Simulation summary

Crystal  System  Method  Remark  Arithmetic mean of the Cl-In ICOHP over added Cl atoms bonded to 2 In [eV]  avg. Cl-In bond order from ICOBI, added Cl on 2 In
initially bare bixbyite In2O3(111), after adsorbing 3.4 HCl per nm²  1.78 nm² cell  r2SCAN+rVV10  from a provisional projection  -2.97  0.41